Co₇Si₁₆Bi (space group Fm-3m, #225) by r²SCAN → magnetization M 0.0 Bohr magnetons per atom